{"compound": "Ru(0001) (clean)", "system": "band of the symmetric Ru-Si stretch of SiH bonded to three Ru (one mode per cell) at the reacting site after the step SiH3* → SiH2* + H* (earlier: SiH4 dissociates at its bond to H), 1.0 nm² cell", "method": "PBEsol", "remark": "other bonds also changed, which the equation doesn't show; the product may have lower forms", "mean length of the stretching bonds [Å]": 2.352}
{"compound": "amorphous InGaZnO4 with 6.9 OH per nm²", "system": "band of the Ga-O stretch of OH bonded to Ga (the higher in wavenumber of 2 such; one mode per cell) at the reacting site before the step O-H* + O-ZnEt* → (O)2Zn* + C2H6 (earlier: ZnEt2 binds at O-H and loses Et as C2H6), 1.2 nm² cell", "method": "r2SCAN+rVV10", "remark": "one small patch, and a learned potential made the glass", "mean length of the stretching bonds [Å]": 1.788, "Cartesian force constant between the bond's two atoms (along the bond) [eV/Å²]": 20.0}
{"compound": "(0001)-oriented β-Si₃N₄ with 6.0 NH₂ and 6.0 NH surface species per nm²", "system": "band of the antisymmetric Si-N stretch of NH2 bonded to two Si (one mode per cell) at the reacting site before the step N-MoCl4* + NH3 → N-MoCl3(NH2)* + HCl (earlier: MoCl5 binds at N-H and loses Cl as HCl; one surface proton had also moved), 1.5 nm² cell", "method": "rev-vdW-DF2", "mean length of the stretching bonds [Å]": 1.841}
{"compound": "Rh(111) (clean)", "system": "band of the Mo-O stretch of O bonded to Mo (one mode per cell) at the reacting site after the step MoO2Cl* → MoO2* + Cl* (earlier: MoO2Cl2 dissociates at its bond to Cl), 1.0 nm² cell", "method": "r2SCAN+rVV10", "remark": "the product may have lower forms", "mean length of the stretching bonds [Å]": 1.696, "Cartesian force constant between the bond's two atoms (along the bond) [eV/Å²]": 45.1}
{"compound": "SiO₂(101) (α-cristobalite, 4.9 single silanols/nm²)", "system": "band of the Ru-N stretch of NH2 bonded to N and Ru (mixed with the skeletal bend at NH bonded to N and Ru; one mode per cell) at the reacting site after the step O-Ru(EtCp)* + N2H4 → O-Ru(NHNH2)* + EtCpH (earlier: Ru(EtCp)(dmpd) binds at O-H and loses dmpd as Hdmpd; dmpd = 2,4-dimethylpentadienyl), 1.6 nm² cell", "method": "r2SCAN+rVV10", "remark": "the product may have lower forms", "mean length of the stretching bonds [Å]": 2.070, "Cartesian force constant between the bond's two atoms (along the bond) [eV/Å²]": 8.4}
{"compound": "Co(0001) (clean)", "system": "band of the symmetric Mo-F stretch of F bonded to two Co and Mo (mixed with the symmetric Co-F stretch of F bonded to two Co and Mo; one mode per cell) at the reacting site after the step MoF6 → MoF5* + F*, 0.8 nm² cell", "method": "r2SCAN+rVV10", "remark": "the product may have lower forms", "mean length of the stretching bonds [Å]": 2.145, "Cartesian force constant between the bond's two atoms (along the bond) [eV/Å²]": 3.9, "share of the named motion in the band [%]": 63}
{"compound": "a-HfO₂ (6.7 OH/nm²)", "system": "band of the O-H stretch of hydrogen-bonded OH bonded to two Hf (one mode per cell) at the reacting site before the step O-H* + SiMe3(NMe2) → O-SiMe3* + HNMe2, 1.2 nm² cell", "method": "rev-vdW-DF2", "remark": "one small patch, and a learned potential made the glass", "mean length of the stretching bonds [Å]": 0.993}
{"compound": "(0001)-oriented α-Al₂O₃ with a hydroxylated surface (15.3 bridging OH sites/nm²)", "system": "band of the O-H stretch of OH bonded to two Al (the higher in wavenumber of 2 such; 3 modes per cell) at the reacting site before the step O-H* + SiPh(OMe)3 → O-SiPh(OMe)2* + MeOH, 1.4 nm² cell", "method": "rev-vdW-DF2", "mean length of the stretching bonds [Å]": 0.968}
{"compound": "Pt(111) (clean)", "system": "band of the antisymmetric Pt-O stretch of O bonded to three Pt (2 modes per cell) at the reacting site after the step MoO2Cl2 → MoOCl2* + O*, 1.1 nm² cell", "method": "rev-vdW-DF2", "remark": "the product may have lower forms", "mean length of the stretching bonds [Å]": 2.051}
{"compound": "Ir(111) (clean)", "system": "band of the C-C stretch of CH bonded to two C and Ru (mixed with the C-C stretch of CH2 bonded to two C; bend of CH bonded to two C and Ru; the higher in wavenumber of 2 such; 2 modes per cell) at the reacting site after the step Ru(EtCp)2 → C14H17Ru* + H* (Ru(EtCp)2 dissociates at a C-H bond of an ethyl's CH3), 1.0 nm² cell", "method": "rev-vdW-DF2", "remark": "the product may have lower forms", "mean length of the stretching bonds [Å]": 1.433}
{"compound": "H-terminated Si(100)-(2×1) (one H per dimer atom)", "system": "band of the C-C stretch of CH bonded to two C and Hf (mixed with the bend of CH bonded to two C and Hf; C-C stretch of CH3 bonded to C; the highest in wavenumber of 3 such; 2 modes per cell) at the reacting site after the step Si-H* + Hf(MeCp)2Me(OMe) → Si-Hf(MeCp)2(OMe)* + CH4, 1.2 nm² cell", "method": "PBEsol", "remark": "the product may have lower forms", "mean length of the stretching bonds [Å]": 1.417}
{"compound": "Mo(110) (clean)", "system": "band of the antisymmetric Mo-N stretch of NH bonded to two Mo and N (mixed with the skeletal bend at NH bonded to two Mo and N; Mo-N stretch of NH2 bonded to Mo and N; one mode per cell) at the reacting site after the step N2H4 → NHNH2* + H* (N2H4 dissociates at a bond to H), 1.1 nm² cell", "method": "PBEsol", "remark": "the product may have lower forms", "mean length of the stretching bonds [Å]": 2.181}